Calculated properties

Compound & Symmetry & Case & Method & Remark & Result \\
\hline
amorphous mixed oxide of indium, gallium and zinc in the atomic proportions 3:1:1 & - & In atom (bonded to 5 O; 3.14 Å from the defect) at an O vacancy holding one H (charge +1; as H on metal; the missing O was bonded to 2 In, 1 Ga and 1 Zn; nearest metals Ga at 1.8 Å, Zn at 2.3 Å, In at 2.6 Å, In at 2.9 Å and In at 3.1 Å) & LAK on r2SCAN geometries & such values missed their lab check, which had only other elements; a learned potential made the glass & quadrupole coupling C_Q of ¹¹⁵In 322 MHz \\
uncoated GaN(10-10) substrate & - & ordered monolayer of the phosphonic acid C8H19O3P (R-PO(OH)2 → RPO3H* + H*, R = octyl, H* on a surface anion) & BEEF-vdW on rev-vdW-DF2 geometries & not checked against measurements; a small difference, which magnifies errors; at one density or more, protons moved, so the layer isn't quite the equation's product & reaction energy per added molecule (on going from 2.43 to 3.04 per nm², negative if favourable) -5.4 eV; reaction energy per added molecule (on going from 3.04 to 4.06 per nm², negative if favourable) -1.8 eV \\
β-silicon nitride & P6_3/m & Al-for-Si substitution adjacent to a Si-on-N antisite defect, on the N site with 3 Si neighbours at a mean 1.73 Å, net spin 1 μB at charge +1 and 0 μB at charge 0 & r2SCAN & one charge is never the lowest (negative U); the pair isn't bound at some charges; from an extrapolated curve; such barriers missed their lab check, and real ones can be far lower & classical capture barrier from the configuration-coordinate curves (electron capture at charge +1) 1.80 eV \\
an extra Ti atom in amorphous SiOₓ with x = 1.5 & - & charge +3, Fermi level at mid-gap, mean over cells' lowest sites & PBEsol on r2SCAN geometries & not checked against measurements; the glass is a bond-switching model; the glass settled further in some cells & solution energy (against bulk Ti) 5.60 eV; solution energy (against a free Ti atom) -0.23 eV \\
bare α-quartz SiO2(0001), closed by siloxane bridges & - & reaction Sn(NMe2)4 → Sn(NMe2)3* + NMe2* (dissociative adsorption), 1.44 nm² cell & RPBE//r2SCAN+rVV10 & r2SCAN+rVV10 missed its lab check on barriers; another bond may react more easily; may be largely strain & reverse barrier 0.11 eV \\
rutile SnO2 & P42/mnm & N on O's site next to Zn on Sn's site, charge -2, spin 1/2, about C2v symmetry, nucleus: Zn with 1 N at 2.06 Å and 5 O at 2.06 to 2.14 Å, part of the defect, 2.06 Å from the atom with the most spin & DD-PBE0 on HSE06 geometries & - & net spin on the atom (in its Voronoi cell) 0.001 electrons \\
subsurface B interstitial in TiN(100) & - & 1.4 B atoms/nm², most stable site 2.15 to 4.3 Å deep & rev-vdW-DF2 & - & largest displacement of a host atom 0.49 Å; strain energy of the host lattice 3.50 eV \\
fluorine interstitial in a-In2O3 & - & mean over sites & HISS & a learned potential made the glass; not checked against measurements; a lower hop is often missed; one hop doesn't show how mobile it is & lowest single-hop barrier (charge -1, F moves to another place) 1.05 eV \\
chd* → cyclo[CH2CHCHCHCHCH]* + H* over molybdenum (110) precovered with 10.7 CO adsorbates per nm² & - & 1.12 nm² cell, chd: 1,3-cyclohexadiene & harmonic transition-state theory on RPBE//rev-vdW-DF2 & may be too fast, as any rise to the separated fragments isn't counted & log10 of the forward rate constant in s⁻¹ (200 °C) -25.9; log10 of the forward rate constant in s⁻¹ (300 °C) -19.7; log10 of the forward rate constant in s⁻¹ (400 °C) -15.3 \\
near-interfacial O_i defect in an a-HfO2/a-InGaZn4O7 stack & - & 0.3 Å into the amorphous HfO2 from interface 2, bonded to 1 O at charge +2, bonded to 1 Hf + 1 In + 1 Zn at charge -2 & HSE06 & one site in one model; includes a wider rearrangement of the stack; the defect moves or rebonds away from this site; not converged with the cell's size; this method missed its lab check; includes rebonding & mass-weighted displacement ΔQ between the charge states (0/-2) 12.2 amu^½ Å \\
cubic scandium oxide & Ia-3 & La-for-Sc substitution, on the 8a site with 6 O neighbours at a mean 2.12 Å & r2SCAN & - & unpaired electrons (charge +2) 0.0 \\
gas-phase protolysis NbH3Cp2 + HI → NbH2Cp2I + H2 & - & - & ωB97M-V//ωB97X-D3(BJ) & this method missed its lab check on transition metals' reaction enthalpies & reaction enthalpy at 298 K -89.9 kJ/mol; Gibbs energy of reaction at 100 °C and 1 bar -77.3 kJ/mol; Gibbs energy of reaction at 200 °C and 1 bar -73.8 kJ/mol; Gibbs energy of reaction at 300 °C and 1 bar -70.4 kJ/mol; Gibbs energy of reaction at 400 °C and 1 bar -67.0 kJ/mol \\
amorphous In-Ga oxide (In:Ga = 3:1) & - & Ga atom (bonded to 5 O; 2.56 Å from the defect) at interstitial H (charge -1; as H on metal; nearest metals Ga at 1.7 Å, In at 2.0 Å, Ga at 2.6 Å, In at 3.6 Å and Ga at 3.7 Å) & r2SCAN & not checked against measurements; a learned potential made the glass; usually not the lowest form at this charge; without the cell's charged background, about 0.2 eV higher per unit of positive charge; with the core hole its sign may differ & initial-state Ga 1s binding-energy shift (relative to its element's mean in the defect-free film) 0.23 eV; initial-state Ga 1s binding-energy shift (relative to the same atom without the defect) 0.03 eV \\
amorphous phase of GeSe & - & one H2O molecule & transition-state theory on PBE0-D3(BJ) on r2SCAN+rVV10 geometries & not checked against measurements; a learned potential made the glass; may hold only below about 10^4 Pa; uncertain by an order of magnitude or more; a real film may be far more permeable; in some cells a lower path may be missing, or what the saddle joins is unconfirmed, or the barrier is only a lower bound for its path & log10 of the permeability in mol/(m s Pa) (dilute gas, 25 °C, median over 5 cells) -28.4 \\
clean Rh(111) & - & ordered monolayer of the alkyne C20H38 (R-C≡CH → RCC* + ½ H2, R = octadecyl), 5.36 molecules per nm², 1 per cell & BEEF-vdW on rev-vdW-DF2 geometries & this kind of calculation missed its lab check; such changes were mostly too negative & change in work function on coating -1.39 eV \\
clean Co(0001) & - & F atom (bonded to 3 Co of the surface) of reacted CF2 (split into CF (on Co) and F (on Co)), coverage 1.19 per nm² & RPBE ΔSCF on r2SCAN+rVV10 geometries & its lab check passed, but had no case like this; other products may be lower & core-level F 1s binding energy (from the Fermi level, calibrated to one measured line) 683.75 eV \\
amorphous mixed oxide of indium, gallium and zinc in the atomic proportions 5:1:6 & - & Zn atom (bonded to 4 O; 3.99 Å from the defect) at interstitial H (charge -1; as H on metal; nearest metals Zn at 1.6 Å, Zn at 1.7 Å, In at 3.1 Å, In at 3.4 Å and Zn at 3.4 Å) & r2SCAN & such values missed their lab check; a learned potential made the glass; usually not the lowest form at this charge; includes a lasting rearrangement of the glass; the sign means little, as η is near 1 & quadrupole coupling C_Q of ⁶⁷Zn -15.1 MHz; field-gradient asymmetry η 0.99 \\
a free-standing (001) film of 6 cation layers cut from polar orthorhombic (Pca21) ZrO2 & - & polar axis c, 1×2 cell, with 2 × (OH⁻ added on the positive face and H⁺ added on the negative face), doped with 1 Ba for Zr and 1 O vacancy per 53 Å² cell, dopants in the outermost cation layer at the polarization's negative face & r2SCAN+rVV10 & not checked against measurements; includes a lasting rearrangement of the host; sensitive to the arrangement of H & change on doping in the vacuum-level step (polarization's positive face minus polarization's negative face) -0.57 eV \\
initially bare α-MoO3(010), after replacing 5.4 O per nm² by S & - & 1.29 nm² cell & r2SCAN+rVV10 & from a provisional projection; the slab may be too thin & mean S-Mo ICOHP (added S bonded to 1 Mo) -7.76 eV; mean S-Mo bond order ICOBI (added S bonded to 1 Mo) 1.98 \\
monoclinic hafnium oxide & - & Ca-for-Hf substitution adjacent to a S-for-O substitution, charge +2, on the O site with 3 Hf at 2.04 to 2.14 Å, atom: S with 2 O at 1.65 to 1.67 Å, 4 Hf at 2.46 to 3.24 Å and 1 Ca at 2.82 Å, part of the defect & r2SCAN & - & Bader charge of S (ground state) 1.04 e \\
a-Ga-Zn-O (cation ratio Ga:Zn = 1:1) & - & nearest metal to an H on metal at interstitial H (charge -1) & r2SCAN & such values missed their lab check; a learned potential made the glass; some sites include a lasting rearrangement of the glass; most sites probably have a lower form & size of the quadrupole coupling C_Q of ⁷¹Ga (mean over 9 sites where that is Ga) 26.0 MHz; size of the quadrupole coupling C_Q of ⁷¹Ga (lowest of 9 sites where that is Ga) 13.2 MHz; size of the quadrupole coupling C_Q of ⁷¹Ga (highest of 9 sites where that is Ga) 38.1 MHz; scatter (1σ) of the size of the quadrupole coupling C_Q of ⁷¹Ga (over 9 sites where that is Ga) 9.8 MHz \\
amorphous mixed oxide of indium, gallium and zinc in the atomic proportions 4:1:1 & - & In atom (bonded to 6 O; 3.87 Å from the defect) at an O vacancy holding one H (charge -1; as H on metal; the missing O was bonded to 4 In; nearest metals In at 1.8 Å, In at 2.1 Å, In at 2.5 Å, In at 2.5 Å and Ga at 3.4 Å) & HSE06 on r2SCAN geometries & such values missed their lab check, which had only other elements; a learned potential made the glass; it may ionize in a larger cell; metals trap two of the electrons, and in HSE06 such forms are almost never as stable as charge +1 & quadrupole coupling C_Q of ¹¹⁵In -126 MHz \\
wurtzite zinc oxide & - & Cu-for-Zn substitution adjacent to a Ga-for-Zn substitution, charge +1, spin 1/2, about C1 symmetry, nucleus: O with 1 Cu at 1.92 Å and 3 Zn at 1.95 to 2.00 Å, 1.92 Å from the atom with the most spin & HSE06 & - & principal ¹⁷O hyperfine value (smallest in size) -3.76 MHz; principal ¹⁷O hyperfine value (middle in size) -4.39 MHz; principal ¹⁷O hyperfine value (largest in size) -32.8 MHz; core-polarization part of the isotropic ¹⁷O hyperfine coupling 7.38 MHz \\
hydroxylated alpha-Al2O3 (1-102) carrying 4.1 × 10¹⁴ terminal and 4.1 × 10¹⁴ bridging OH per cm² & - & band of the bend of OH bonded to Al (the lower in wavenumber of 2 such; one mode per cell) at the reacting site after the step O-H* + HfCl4 → O-HfCl3* + HCl, 1.2 nm² cell & rev-vdW-DF2 & such values missed their lab check in r2SCAN+rVV10; the product may have lower forms & harmonic wavenumber 740 cm-1 \\
clean Cu(110) & - & ordered monolayer of the carboxylic acid C7H6O2 (R-COOH → RCOO* + ½ H2, R = phenyl) & optB88-vdW on rev-vdW-DF2 geometries & not checked against measurements; a thicker slab binds a little more weakly; a small difference, which magnifies errors & reaction energy per added molecule (on going from 3.19 to 3.72 per nm², negative if favourable) -2.1 eV; reaction energy per added molecule (on going from 3.72 to 4.46 per nm², negative if favourable) -2.1 eV \\
regular aluminum–oxygen bond near the interface of Al2SiO5 on GaN(0001) & - & 1.1 Å into the amorphous Al2SiO5 from interface 2, the N face, (000-1), of GaN against Al2SiO5, total charge 0, reaction: Al-O + H2 → Al-H + H-O & r2SCAN + transition-state theory with a kT/h prefactor & one path at one site in one model; the bonds that change differ from those named; the products have a lower arrangement; not checked against measurements & log10 of the zero-point-corrected reverse rate per second (at 125 °C) 5.0; log10 of the zero-point-corrected reverse rate per second (at 400 °C) 8.4 \\
anatase (titanium dioxide) & - & Fe-for-Ti substitution, net spin 5 μB at charge -1 and 4 μB at charge -2 & r2SCAN & one charge would lose its carrier to a band; depends on the cell's size; such values missed their lab check & relaxation energy (charge -1, from the geometry of charge -2) 0.30 eV; Huang Rhys factor (charge -1, from the geometry of charge -2) 3.4; effective phonon energy (charge -1, along the -1/-2 configuration coordinate) 62 meV; relaxation energy (charge -2, from the geometry of charge -1) 0.28 eV; Huang Rhys factor (charge -2, from the geometry of charge -1) 3.2; effective phonon energy (charge -2, along the -1/-2 configuration coordinate) 51 meV \\
near-interface V_Ge in a SiO2/Si0.5Ge0.5(001) stack (Si0.5Ge0.5 strained to the Si lattice) & - & 6.4 Å into the Si0.5Ge0.5 from interface 1, at a site bonded to 2 Ge + 2 Si & HSE06 & one site in one model; this method missed its lab check & isotropic Ge-73 hyperfine coupling of the atom with the most spin (charge state +1) -155.4 MHz \\
SiO2-on-GaN heterostructure with (1-100) substrate orientation & - & Ga atom (bonded to 1 O at 1.84 Å and 2 N at 1.85 Å; 2.0 Å from the defect's centre; 1.1 Å into the GaN from the interface) at an N vacancy (charge +3; 0.6 Å into the GaN from the interface) in a stack & HSE06 ΔSCF & atoms' shifts narrowly missed their lab check; one small model of the interface; includes a wider rearrangement of the stack; atoms move off their sites; not converged with the cell's size & core-level Ga 2p binding-energy shift (relative to the same atom without the defect) 2.17 eV \\
Nb(CH3)3Cl2* → Nb(CH3)3Cl* + Cl* elementary reaction on Si-terminated NbSi2 ((10-12) facet) with an Cl precoverage of 7.8 per nm² & - & 1.53 nm² cell & optB88-vdW//rev-vdW-DF2 & the same calculation in rev-vdW-DF2 missed its lab check on clean surfaces' barriers; the surface itself rearranges; an adsorbed state may be short-lived; the layer has a lower arrangement that the search missed; the layer rearranges into a higher form than its reference, and a lower one may exist & activation barrier from the adsorbed reactant 3.57 eV \\
Al3Ir & P6_3/mmc & freestanding [10-10]-oriented nanowire, 0.79 nm in diameter,, 24 atoms per repeat, as Al18Ir6, 300 K, current along the wire & RPBE on rescaled r2SCAN geometries & not checked against measurements & ballistic conductance (Fermi level shifted by -0.2 eV) 3.46 G₀; ballistic conductance (Fermi level shifted by -0.1 eV) 4.05 G₀; ballistic conductance (Fermi level shifted by +0.1 eV) 2.52 G₀; ballistic conductance (Fermi level shifted by +0.2 eV) 1.80 G₀ \\
bare AlN (10-10) substrate & - & surface Al atom (bonded to 3 N, and to I of the adsorbate; 0.1 Å below the adsorbate-free surface's top heavy atom) beside reacted SiH2I2 (split into H2ISi (on Al and N) and I (on Al)), coverage 1.08 per nm² & r2SCAN ΔSCF on r2SCAN+rVV10 geometries & its lab check passed, but had no case like this; other products may be lower & core-level Al 2p3/2 binding-energy shift (relative to the substrate's own line) 0.26 eV; initial-state part of the Al 2p3/2 shift (relative to the substrate's own line) 0.28 eV; final-state (screening) part of the Al 2p3/2 shift (relative to the substrate's own line) -0.02 eV \\